First-principles data

a free-standing β-Ga2O3 (100) slab (C2/m phase) with 6 cation layers (indexed on a 12.2 × 3.0 × 5.8 Å cell, 2×1 supercell, clean, 1 In substituting for Ga per 35 Å² cell in the outermost cation layer) was studied in r²SCAN on r²SCAN+rVV10 geometries (remark: the same calculation in r2SCAN+rVV10 missed its lab check), where its In segregation energy from the middle of the slab, negative values favourable equals -0.395 eV per In.

Within one-shot HSE06 on r²SCAN+rVV10 orbitals and geometries, a free-standing (001) film of 6 cation layers cut from polar orthorhombic (Pca21) ZrO2 (polar axis c, 1×2 cell, with 2 × (OH⁻ added on the positive face and H⁺ added on the negative face), doped with 2 In for Zr and 1 O vacancy per 53 Å² cell, dopants in the outermost cation layer at the polarization's negative face) (remark: the same calculation in r2SCAN+rVV10 missed its lab check; includes a rearrangement of a face with the dopants in the middle) is found to have an In segregation energy from the middle of the slab, negative values favourable of -0.308 eV per In.